Simulation summary

When a Pca2_1 Hf$_{0.5}$Zr$_{0.5}$O$_2$ (001) slab in vacuum (6 cation layers) (polar axis c, Hf and Zr in alternate planes, 1×2 cell, with 2 × (OH⁻ added on the positive face and H⁺ added on the negative face), doped with 1 N for O and 1 F for O per 53 Å² cell, dopants in the outermost cation layer at the polarization's negative face) is calculated with one-shot HSE06 on r²SCAN+rVV10 orbitals and geometries (remark: not checked against measurements), the solution energy of nitrogen for host + HF + NH$_3$ → N-doped host + H$_2$O is 0.056 eV per N.
When a sodium–nitrogen defect pair (Na$_\text{Zn}$–N$_\text{O}$) in wurtzite ZnO in P6$_3$mc, #186 (charge +2, spin 1, about C1 symmetry, nucleus: O with 4 Zn at 1.92 to 1.98 Å, 2.96 Å from the atom with the most spin) is calculated with PBEsol on HSE06 geometries, the isotropic hyperfine parameter a for ¹⁷O is -3.67 MHz, the anisotropic ¹⁷O hyperfine coupling constant b (A∥ = a + 2b) is -1.89 MHz, the eQV_zz/h at the ¹⁷O nucleus is -0.77 MHz and the Voronoi spin population of the atom is 0.023 electrons.
When the reaction Cu(C2H4)* → Cu* + C2H4* on Al/Cu-terminated θ-CuAl2(101) is calculated with RPBE//rev-vdW-DF2 (remark: this method puts whole depositions too far uphill), the reaction energy for separately adsorbed reactants and products is 0.16 eV.
We ran HSE06 on F on O's site next to Mg on Al's site in theta-Al2O3 in C2/m (charge +1, spin 1/2, on the O site with 3 Al at a mean 1.83 Å and the Al site with 6 O at a mean 1.93 Å, about C1 symmetry, nucleus: O with 3 Al at 1.77 to 1.87 Å, 2.63 Å from the atom with the most spin) (remark: HSE06, which gave the structure, may spread the hole too far) and found that its integrated p spin density inside the atomic PAW sphere is 0.052 electrons.
We ran r²SCAN+rVV10 on enol acetylacetone adsorbed on clean Nb(110) (coverage 0.81 per nm², intact) (remark: at best metastable, as a reacted form is lower in r2SCAN+rVV10) and found that its adsorbate net charge from Bader analysis is -1.79 e and its adsorption-induced work function change is -0.85 eV.
When a vacancy–beryllium defect pair (V$_\text{As}$–Be$_\text{Ga}$) in zinc-blende GaAs (charge -1, spin 1/2, about Cs symmetry, nucleus: Ga with 3 As at 2.49 Å, with the most spin) is calculated with DD-PBE0 on HSE06 geometries (remark: this charge is never the stable one), the Voronoi spin population of the atom is 0.369 electrons.
When gaseous AlH2(PH3) (name: dihydrido(phosphine)aluminium) is calculated with G0W0@ωB97X-D3(BJ)//ωB97X-D3(BJ) (remark: not checked against measurements), the ionization energy of occupied level 7, counted from the highest, degenerate levels grouped is 15.1 eV and the ionization energy of occupied level 8, counted from the highest, degenerate levels grouped is 22.3 eV.
When the reaction Rh(hfac)(CO)2* → Rh(CO)2* + hfac* on Rh(111) precovered with 15.9 Zn per nm² (1.57 nm² cell, hfac: hexafluoroacetylacetonate) is calculated with rev-vdW-DF2 (remark: this method missed its lab check on clean surfaces' barriers), the activation energy from the adsorbed reactant is 0.43 eV, the apparent activation energy relative to the gas-phase reactant is -0.52 eV and the transition-state energy relative to that on the clean surface, both referenced to the gas phase is 2.00 eV.
When gaseous GeCl(OMe) (name: chloro(methoxo)germanium) is calculated with G0W0@ωB97X-D3(BJ)//ωB97X-D3(BJ), the ionization energy of occupied level 7, counted from the highest, degenerate levels grouped is 17.6 eV.
We ran HSE06 on r²SCAN geometries on an H atom (neighbours In at 1.89 Å (which has 5 O), In at 1.92 Å (5 O); nearest O at 2.37 and 2.51 Å) at an O vacancy with one H 3.6 Å away (charge 0; as H on metal; the missing O was bonded to 4 In; the metals nearest to the vacant site are In at 2.0 Å, In at 2.2 Å, In at 2.4 Å, In at 2.5 Å and In at 3.5 Å) in amorphous In-Zn oxide (In:Zn = 5:1) (remark: not checked against measurements; a learned potential made the glass; it may ionize in a larger cell; this form is never the stable one in HSE06) and found that its A$_{iso}$(¹H) is 14.8 MHz, its ¹H hyperfine coupling tensor principal component (smallest in magnitude) is 14.0 MHz, its ¹H HFCC (intermediate-magnitude principal component) is 14.2 MHz and its largest-magnitude principal value of the ¹H hyperfine tensor is 16.2 MHz.
We ran DD-PBE0 on HSE06 geometries on Mg on Al's site next to Y on Al's site in wurtzite AlN in P63mc (charge +1, spin 1, about C1 symmetry, nucleus: Y with 5 N at 2.14 to 2.83 Å, part of the defect, 2.19 Å from the atom with the most spin) (remark: the isotropic part lacks core polarization) and found that its A$_{iso}$(⁸⁹Y) is -10.7 MHz and its axial component b of the ⁸⁹Y hyperfine tensor (where A∥ = a + 2b) is -7.24 MHz.
We ran r2SCAN on an In atom (bonded to 6 O; 3.50 Å from the defect) at an O vacancy (charge 0; the missing O was bonded to 3 In; nearest metals In at 1.8 Å, In at 2.0 Å, In at 2.6 Å, In at 3.5 Å and In at 3.8 Å) in amorphous form of In$_2$O$_3$ (remark: not checked against measurements; a learned potential made the glass; the structure isn't a minimum in HSE06; with the core hole its sign may differ) and found that its In 1s binding energy shift in the initial-state approximation, relative to the In mean in the pristine film is -0.26 eV and its ΔE$_B$(In 1s, initial state) with respect to the same site in the defect-free cell is 0.05 eV.
When free-OH-terminated a-SiO$_2$ with 4.1 HCl/nm² adsorbed (rearranged structure) (1.45 nm² cell) is calculated with RPBE//r²SCAN+rVV10 (remark: a rebuilt layer, which a real surface needn't reach; one patch of a glass that a learned potential made), the vacuum level offset between the modified and unmodified surfaces (modified minus unmodified), referenced to the bulk-like region of the slab is 0.59 eV.
When Si on Ti's site paired with one Ti vacancy in TiSi in Pnma is calculated with r2SCAN (remark: this method missed its lab check on diffusion in compounds; its lowest form is 2 × Ti vacancy plus Si interstitial; a lower path may exist; uses lower magnetic states in which it wasn't relaxed), the migration barrier along the a axis relative to the lowest metastable state on the path is 3.32 eV.
We ran PBEsol on HSE06 geometries on F on O's site next to Hf on Y's site in cubic Y2O3 in Ia-3 (charge -2, spin 1, on the Y site with 6 O at a mean 2.28 Å, about C1 symmetry, nucleus: Y with 6 O at 2.24 to 2.39 Å, 3.79 Å from the atom with the most spin) (remark: hardly checked against measurements for such a metal; the orbital term is left out, and may be large; the isotropic part lacks core polarization) and found that its A$_{iso}$(⁸⁹Y) is -11.3 MHz and its axial component b of the ⁸⁹Y hyperfine tensor (where A∥ = a + 2b) is -1.40 MHz.
We ran r²SCAN + harmonic transition-state theory on a Ge dangling bond (backed by two Ge and one Si) near the interface of SiO2 on relaxed Si0.25Ge0.75(001) (0.5 Å into the Si0.25Ge0.75 from interface 2, total charge 0, reaction: Ge-H + H2O → Ge-OH + H2) (remark: one path at one site in one model; the products have a lower arrangement; only H's modes are counted; no tunnelling; not checked against measurements) and found that its KIE (k$_H$/k$_D$) of the reverse reaction at 125 °C is 3.1 and its KIE (k$_H$/k$_D$) of the reverse reaction at 400 °C is 2.3.
We ran r²SCAN on HSE06 geometries on a magnesium–gallium defect pair (Mg$_\text{Si}$–Ga$_\text{Si}$) in 4H-SiC (4H polytype, charge -1, spin 1, on the hexagonal site of Si and the quasi-cubic site of Si, about C1 symmetry, nucleus: Mg with 4 C at 2.06 to 2.16 Å, part of the defect, 2.11 Å from the atom with the most spin) (remark: the ground state is unsure; the isotropic part lacks core polarization) and found that its isotropic hyperfine constant a(²⁵Mg) is 3.09 MHz and its axial component b of the ²⁵Mg hyperfine tensor (A$_∥$ = A$_{iso}$ + 2b) is 1.69 MHz.
We ran RPBE//rev-vdW-DF2 on Hf(HN(CH3)2)CpN adsorbed on Hf/N-terminated HfN(100) (remark: the same calculation in rev-vdW-DF2 missed its lab check) and found that its formation energy referenced to solid Hf and gas-phase CH$_4$, NH$_3$ and H$_2$ is 7.60 eV.
When bilayer MoSSe with the Se–Se interface (S–Mo–Se/Se–Mo–S) and AbA BcB stacking (under a vertical pressure of 2 GPa, sites lettered from the bottom, anions in capitals) is calculated with rev-vdW-DF2 with spin-orbit coupling (remark: not checked against measurements), the energy of the valence band top at the Gamma point measured from the vacuum level above is -5.987 eV, the VBM weight on layer 1 from the bottom is 44 %, the VBM weight on layer 2 from the bottom is 56 %, the conduction band edge at a fraction 0.55 of the path from Γ to K with respect to the vacuum level above the slab is -4.830 eV, the share of the CBM partial charge density in layer 1 from the bottom is 60 % and the share of the CBM partial charge density in layer 2 from the bottom is 40 %.
When a surface Co atom (bonded to 9 Co, and to Ti of the adsorbate; 0.2 Å below the adsorbate-free surface's top heavy atom) beside intact adsorbed TiCl4 on clean Co(0001) surface (coverage 1.19 per nm²) is calculated with RPBE ΔSCF on r²SCAN+rVV10 geometries (remark: its lab check passed, but had no case like this; its calibration, in a metal, may not carry over; about the mean of a spin-split line), the Co 2p3/2 core-level binding energy (CLBE, Fermi-level reference, aligned to one measured peak) is 778.46 eV.
We ran r2SCAN on an O atom (bonded to 2 In and 2 Zn; 3.53 Å from the defect) at an O vacancy holding two H (charge +2; as one H on metal and a hydroxyl; the missing O was bonded to 3 In and 1 Zn; nearest metals In at 2.1 Å, In at 2.1 Å, Zn at 2.5 Å, In at 2.6 Å and Zn at 3.2 Å) in a-InGaZnO (In:Ga:Zn = 2:1:3) (remark: such values missed their lab check; a learned potential made the glass) and found that its nuclear quadrupole coupling constant C_Q of ¹⁷O is 3.46 MHz and its electric-field-gradient (EFG) asymmetry η is 0.24.
When a Ga atom (bonded to 4 O; 3.04 Å from the defect) at an O vacancy (charge +2; the missing O was bonded to 1 Ga and 2 Zn; nearest metals Zn at 2.4 Å, Zn at 2.5 Å, Ga at 3.0 Å, Zn at 3.1 Å and Ga at 3.3 Å) in a-InGaZnO (In:Ga:Zn = 1:1:2) is calculated with r2SCAN (remark: not checked against measurements; a learned potential made the glass; without the cell's charged background, about 0.2 eV higher per unit of positive charge; with the core hole its sign may differ), the Ga 1s binding energy shift in the initial-state approximation, relative to the Ga mean in the pristine film is 0.22 eV and the ΔE$_B$(Ga 1s, initial state) with respect to the same site in the defect-free cell is 0.32 eV.
When a sulfur–lutetium defect pair (S$_\text{O}$–Lu$_\text{Hf}$) in monoclinic HfO$_2$ in P2$_1$/c, #14 (charge +3, on the O site with 3 Hf at 2.04 to 2.14 Å, atom: S with 2 O at 1.58 to 1.61 Å, 3 Hf at 2.44 to 3.08 Å and 1 Lu at 2.79 Å, part of the defect) is calculated with r²SCAN ΔSCF (remark: such values missed their lab check, which had only other elements), the S 2p BE shift referenced to the sulfur-on-oxygen defect with charge 0 is 6.13 eV, the initial-state contribution to the S 2p core-level shift relative to substitutional S on the O site in charge state 0 is 5.85 eV and the final-state contribution to the S 2p core-level shift relative to S on the O site in charge state 0 is 0.28 eV.
We ran r²SCAN+rVV10 on r²SCAN geometries on the recoil ejection of O from the surface of initially adsorbate-free Ru(0001) slab with O added at an areal density of 15.9 nm⁻² (kick along the outward normal to the O atom, which has 3 O-Ru bonds to the surface and is outermost, 0.76 nm² cell at 0 K) (remark: the same calculation in r2SCAN missed its lab check on differences between elements' cohesive energies) and found that its unrelaxed removal energy of neutral O (all atoms fixed) is 4.75 eV.